PBE0-D3(BJ)//ωB97X-D3(BJ) run on gas-phase dissociative ionization e⁻ + AsPhCl2 → AsCl2⁺ + Ph + 2 e⁻ (remark: not checked against measurements) finished: minimum energy thermochemically required for the reaction at 0 K = 11.69 eV
ωB97M-V//ωB97X-D3(BJ) run on dissociative electron attachment to gas-phase ZrCl2(OH) yielding ZrCl(OH)⁻ + Cl (remark: not checked against measurements) finished: minimum energy thermochemically required for the reaction at 0 K = 4.30 eV
PBE0-D3(BJ)//ωB97X-D3(BJ) run on the gas-phase dissociative electron attachment e⁻ + c-C5F8 → C5F7⁻ (SMILES F[C]1C(F)=C(F)C(F)(F)C1(F)F) + F, parent molecule: octafluorocyclopentene (remark: not checked against measurements) finished: minimum energy thermochemically required for the reaction at 0 K = 2.17 eV
ωB97M-V//ωB97X-D3(BJ) run on gas-phase ion-pair formation e⁻ + InMe2(vinyl) → InMe2⁺ + C2H3⁻ + e⁻ (remark: not checked against measurements) finished: minimum energy thermochemically required for the reaction at 0 K = 8.21 eV
ωB97M-V//ωB97X-D3(BJ) run on InH2(AsH3) + H⁺ + 2e⁻ channel in the electron ionization of gas-phase InH3(AsH3) (remark: not checked against measurements) finished: minimum energy thermochemically required for the reaction at 0 K = 16.58 eV
B2GP-PLYP-D3(BJ)//ωB97X-D3(BJ) run on the gas-phase dissociative electron attachment e⁻ + CuCl(OH) → CuCl⁻ + OH (remark: not checked against measurements; the double hybrid and the other functionals disagree) finished: minimum energy thermochemically required for the reaction at 0 K = 0.50 eV
r²SCAN-D4//ωB97X-D3(BJ) run on electron-induced dipolar dissociation of gaseous P(NH2)3 into P(NH2)2⁺ and NH2⁻ (remark: not checked against measurements) finished: minimum energy thermochemically required for the reaction at 0 K = 8.84 eV
ωB97M-V//ωB97X-D3(BJ) run on the gas-phase dissociative electron attachment e⁻ + SiH2(NMe3) → SiH2⁻ + NMe3 (remark: not checked against measurements) finished: minimum energy thermochemically required for the reaction at 0 K = 0.39 eV
r²SCAN-D4//ωB97X-D3(BJ) run on gas-phase dissociative electron attachment e⁻ + Si(NH2)(OMe)3 → Si(NH2)(OMe)2 + OCH3⁻ (remark: not checked against measurements) finished: minimum energy thermochemically required for the reaction at 0 K = 3.53 eV
r²SCAN-D4//ωB97X-D3(BJ) run on the gas-phase dissociative electron attachment e⁻ + i-C4H10 → iPr⁻ + CH3, parent molecule: isobutane (remark: not checked against measurements) finished: minimum energy thermochemically required for the reaction at 0 K = 3.70 eV
B2GP-PLYP-D3(BJ)//ωB97X-D3(BJ) run on the gas-phase dissociative ionization e⁻ + ReO3F → ReO3⁺ + F + 2 e⁻ (remark: not checked against measurements) finished: minimum energy thermochemically required for the reaction at 0 K = 15.74 eV
ωB97M-V//ωB97X-D3(BJ) run on the gas-phase dissociative ionization e⁻ + CClBr → CBr + Cl⁺ + 2 e⁻ finished: minimum energy thermochemically required for the reaction at 0 K = 16.42 eV